Calculated properties

We ran DFT (LDA) on Sn2GeSeTe2 (P3m1) (+0.5% biaxial strain in the (0001) plane) and found that its energy relative to the unstrained cell is 0.348 meV/atom and its mean in-plane stress, positive in tension is 0.408 GPa.
When HfZr2TiO8 (P-4m2) is calculated with DFT (PBE), the computed band gap is 2.31 eV.
When Al3Ga2InN6 (P31m) is calculated with DFT (r2SCAN), the bulk modulus is 193 GPa.
We ran WC on L12 Pt3Ti (Pm-3m) (-0.5% biaxial strain in the (110) plane) (remark: doubtful: the k-mesh, or the interpolation on it, may be too coarse) and found that its density of states within about 0.2 eV of the Fermi level is 0.363 states/eV per atom.
We ran DFT (LDA) on ordered In0.25Ga0.75N (P3m1) and found that its volume is 12.2 Å³/atom.
When antifluorite rubidium(I) oxide (Fm-3m) is calculated with DFT (PBE), the Poisson's ratio (Hill average) is 0.348.
We ran DFT (PBEsol) on Ti3Ta2Al11 (P4mm) (+3.6% uniaxial strain along [100]) and found that its density of states within about 0.4 eV of the Fermi level is 0.431 states/eV per atom, its energy relative to the unstrained cell is 9.964 meV/atom and its uniaxial stress, positive in tension is 5.665 GPa.
When rutile tin(IV) oxide (P42/mnm) is calculated with DFT (PBE) (remark: doubtful: the gap is so narrow that the bands may be crossed or inverted), the computed band gap is 0.08 eV. Experiment gives SnO2 (P42/mnm) a band gap of 3.5 eV (rutile).
When CoGeNiSi (P4mm) (+1.5% biaxial strain in the (100) plane) is calculated with DFT (PBEsol), the lattice constant c is 4.850 Å, the density is 7.587 g/cm³, the mean distance to the nearest neighbour is 2.369 Å, the shortest distance from Co to its first shell of neighbours is 2.361 Å, the longest distance from Co to its first shell of neighbours is 2.714 Å and the strain normal to the (100) plane is -2.494 %.
When As2CdPb (P-4m2) is calculated with DFT (LDA) (remark: doubtful), the density of states within about 0.2 eV of the Fermi level is 0.191 states/eV per atom.
We ran DFT (r2SCAN) on Pd3IrPt2Ge3 (Pm) (-1.5% biaxial strain in the (010) plane) and found that its volume is 15.2 Å³/atom.
We ran PBE+U on Bi3Gd5Ni (P63/mcm) and found that its largest spin moment on one atom is 7.170 μB.
When Al2Co9Ge (P-3m1) is calculated with DFT (PBEsol), the density is 8.306 g/cm³, the mean distance to the nearest neighbour is 2.481 Å, the lattice constant a is 4.984 Å, the lattice constant c is 6.105 Å and the mean distance from the Co site to its 12 nearest neighbours is 2.492 Å.
We ran DFT (PBEsol) on Ag2Au3Sn (C2/m) and found that its volume is 17.9 Å³/atom.
We ran DFT (PBE) on LuAlO3 (R3c) and found that its lowest optical phonon at the zone centre (negative if imaginary) is 116.9 cm⁻¹, its mean electronic relative permittivity is 3.935, its long-wavelength refractive index (mean over directions) is 1.984 and its birefringence (extraordinary less ordinary index) is -0.035. As measured, LuAlO3 (Pnma) has a refractive index of 1.94 (single crystal, at 365 nm, Ce-activated).
We ran DFT (PBEsol) on GeMoSi3V (Amm2) and found that its volume is 13.3 Å³/atom.
When BeCSnTe (I212121) is calculated with DFT (r2SCAN), the formation energy is 0.43 eV/atom.
When CsSnF3 (Pm-3m) is calculated with SevenNet-l3i5 (machine-learned potential) (remark: without LO-TO splitting), the highest zone-center phonon frequency is 125 cm-1.
When Sc2AgCuCl8 (P-4) (+4.5% biaxial strain in the (110) plane) is calculated with SevenNet-l3i5 (machine-learned potential), the energy relative to the unstrained cell is 2.910 meV/atom and the mean in-plane stress, positive in tension is 0.355 GPa.
When C2HgSe2 (Pc) is calculated with RPBE (remark: doubtful), the mean electron effective mass is 0.80 m_e.
When CdSSeZn (P3m1) is calculated with DFT (PBEsol), the lattice constant a is 4.016 Å, the lattice constant c is 20.19 Å, the density is 5.101 g/cm³ and the mean distance to the nearest neighbour is 2.449 Å.
We ran DFT (PBE) on wolframite-type scandium orthotantalate and found that its energy relative to the P-4m2 structure is -144.9 meV/atom.
When Co7CuNb4 (P2/m) (+1.5% uniaxial strain along [001]) is calculated with RPBE, the density of states within about 0.4 eV of the Fermi level is 1.521 states/eV per atom.
When SrCa2CO (P3m1) is calculated with SevenNet-l3i5 (machine-learned potential), the elastic constant C11 is 42.91 GPa, the elastic constant C12 is 3.60 GPa, the elastic constant C13 is -0.11 GPa, the elastic constant C33 is -0.14 GPa and the elastic constant C44 is -0.02 GPa.
When BaO6Sc2Sn (R32) is calculated with vdW-DF-C09, the mean electron effective mass is 0.39 m_e.
We ran DFT (PBE) on AgAlTe2 (silver aluminum ditelluride) (P-3m1) (+1.5% biaxial strain in the (0001) plane) and found that its density of states within about 0.2 eV of the Fermi level is 0.168 states/eV per atom, its mean Fermi velocity is 4.293 10⁵ m/s, its energy relative to the unstrained cell is 2.499 meV/atom and its mean in-plane stress, positive in tension is 1.125 GPa.
When Cu3PTe4 (I-42m) is calculated with DFT (r2SCAN), the lattice constant a is 5.927 Å, the lattice constant c is 11.65 Å, the density is 5.939 g/cm³ and the mean distance to the nearest neighbour is 2.541 Å.
When ordered Ga0.5Al0.5N (R3m) (+3% biaxial strain in the (11-20) plane) is calculated with HSE06@PBE, the computed smallest direct gap is 3.402 eV.
When PtHg2 (P4/mmm) (-1.5% uniaxial strain along [110]) is calculated with DFT (r2SCAN) (remark: doubtful), the mean Fermi velocity is 9.522 10⁵ m/s.
When Mn2SiO4 (dimanganese silicate) (Fd-3m) is calculated with rigid-ion Morse (force field) (remark: not the ground state; without LO-TO splitting), the highest zone-center phonon frequency is 858 cm-1.
We ran DFT (r2SCAN) on AlBiFe2O6 (C2/m) (on the lattice of ScBiFe2O6) and found that its computed band gap is 0.00 eV.
When CuPt-ordered In0.5Ga0.5P (+0.75% biaxial strain in the (0001) plane) is calculated with HSE06@PBE, the computed band gap is 1.17 eV. In experiments on unstrained In0.5Ga0.5P (CuPt-ordered, R3m), the band gap is 1.85 eV (298 K, ordered alloy, smallest gap observed).